Crystal; Symmetry; Method; Theoretical band gap [eV]
tetragonal Ti₃In; P4/mmm; r2SCAN+rVV10+SOC; 0.00